Computed values

- GdInO2 (P4/nmm, tetragonal): r²SCAN (remark: the magnetic order is undecided) net moment 0.00 μB per atom